Computed values

crystal & symmetry & case & method & E_surf [J/m^2] \\
\hline
ordered Cd0.4Zn0.6S0.4Te0.6 (11-20) surface & R3m, rhombohedral & 6.3 Å thick & HSE & 0.25 \\